Simulation summary

compound	symmetry	system	functional	remark	result
O2 adsorbed on 4H-SiC(0001), with one H on each top Si atom	-	coverage 1.02 per nm², intact	r2SCAN+rVV10	at best metastable, as a reacted form is lower in r2SCAN+rVV10	deformation energy of the substrate 0.00 eV; distortion energy of the adsorbate, E_dist,ads 0.00 eV; interaction term of the adsorption energy, with adsorbate and surface in their deformed geometries -0.08 eV; non-local dispersion part of the adsorption energy -0.06 eV; adsorption ΔZPE 0.01 eV; highest harmonic vibrational frequency of the adsorbate 1623 cm⁻¹
pristine β-Ga2O3(010)	-	ligand transfer O* + SiF4 → O-SiF3* + F*, which hands F to a top Ga atom (originally bonded to 3 O), periodic surface cell, 1.37 nm² in area	r2SCAN+rVV10	the surface is metastable, as it has a lower form	zero-point correction to the adsorption energy before reaction 0.04 eV; ZPVE correction to ΔE_rxn (product relative to separated reactants) 0.03 eV
the transition state of the gas-phase protolysis SiH2Cl2 + H2O2 → SiHCl2OOH + H2	-	singlet path	ωB97X-D3(BJ)	-	modulus of the imaginary frequency ω‡ 1372 cm⁻¹; silicon–hydrogen interatomic distance for the additional bond joining the reactants 1.93 angstrom; bond order (Mayer) of the additional Si···H bonding interaction between the reactants 0.15; Hirshfeld partial charge summed over the first reactant's atoms -0.08 e
wurtzite AlN	P63mc	vacancy-oxygen pair (v_{N}–O_{N}), lowest-energy structure taken separately for each charge	HSE06 hybrid DFT	the pair may not be bound; not checked against measurements	lowest principal value of the defect elastic dipole, q = +2, Fermi energy at the valence-band maximum (expansion positive) -7.8 eV; middle eigenvalue of the elastic dipole tensor, charge state +2, EF at the valence band maximum (positive for lattice expansion) -6.4 eV; highest elastic dipole principal value for the defect with charge +2, Fermi level at the top of the valence band (expansion positive) 9.2 eV
pristine Cu(111)	-	(cyclopentadienyl)tris(dimethylamido)hafnium adsorbed on a full inhibitor layer of methanethiol (bound by MeSH → CH3S* + ½ H2; 6.1 per nm²), 1.48 nm² of surface per supercell	transition-state theory on rev-vdW-DF2//r2SCAN+rVV10	not checked against measurements; with estimated vibrations	150 °C rate constant for desorption as the intact molecule, as log10(k/s⁻¹) 12.9
polar o-phase (Pca21) Hf0.5Zr0.5O2 (011) film with 8 layers of metal ions and vacuum on both sides	-	spontaneous polarization along c, Hf/Zr/Hf/Zr plane sequence, 1 H2O/37 Å² adsorbed on each face, 1 H⁺/37 Å² shifted from the + face to the − face	r2SCAN+rVV10	not checked against measurements	average bond length d_avg in cation layer 7 counted from the face on the positive side of the polarization 2.142 angstrom; average bond length d_avg in cation layer 8 counted from the face on the positive side of the polarization 2.092 angstrom
gas-phase dissociative ionization e⁻ + AlH2(vinyl) → AlH2 + C2H3⁺ + 2 e⁻	-	-	ωB97M-V//ωB97X-D3(BJ)	not checked against measurements	thermochemical threshold at 0 K 12.42 eV
CoSi2	Fm-3m	self-supporting film (orientation (111), thickness 3.07 nm), 30-atomic-layer slab, both surfaces Si-terminated, unrelaxed spacing of 0.77 Å to the subsurface Co layer, ordered F adlayer (8.2 atoms/nm²) on the top surface, T = 300 K, transport along [10-1]	RPBE on rescaled r2SCAN geometries	not checked against measurements	width-normalized ballistic conductance 27.3 G₀/nm; specific ballistic conductance Gb/A 0.680 ×10¹⁵ S/m²; bulk-normalized ballistic conductance per area 0.868; fraction of bulk conductivity at the same constant scattering time 0.707; ballistic conductance relative to the clean film along the same crystal direction 0.927
P21/c HfO2 with 25% of the cations replaced by Sn	-	unstressed, disorder represented by a single Hf24Sn8O64 quasirandom cell	r2SCAN meta-GGA	not checked against measurements	shortest cell edge in the pseudocubic setting 5.100 angstrom; intermediate axis length of the pseudocubic unit cell 5.130 angstrom; longest edge of the pseudocubic cell 5.385 angstrom
β-NiAl	-	germanium substitutional on aluminum	r2SCAN meta-GGA	not checked against measurements	trace of the relaxation volume tensor 0.5 Å^3; slope of the defect formation energy versus biaxial strain in the (001) plane (tensile positive) -4 meV/%; dE_f/dε (uniaxial stress ∥ [100], tensile ε > 0) -1 meV/%
single Sb atom on free-standing graphene with a six-atom vacancy (one ring removed) whose 6 edge atoms are each terminated by one H	-	adatom at its binding site	r2SCAN+rVV10	-	Bader charge on the Sb atom 0.06 e; Hirshfeld moment on Sb 2.75 μB; net magnetic moment (spin) 3 μB; nearest-neighbor Sb–H distance 3.34 angstrom; nearest-neighbor Sb–C distance 3.92 angstrom
(101) surface of α-cristobalite SiO2 with a single-silanol density of 4.9 nm⁻²	-	Zr atom (in C9H24N3Zr; bonded to 3 N, and to 2 O of the surface) of the adsorbed product of the step O-H* + Zr(NEtMe)4 → O-Zr(NEtMe)3* + HNEtMe, adsorption density 0.61 nm⁻²	PBEsol ΔSCF on r2SCAN+rVV10 geometries	its lab check passed, but had no case like this; its calibration, in a metal, may not carry over; the product may have lower forms; less sure for a transition metal in a compound	Zr 3d5/2 XPS binding energy referred to the vacuum level of the surface before adsorption and calibrated to a single measured peak 185.73 eV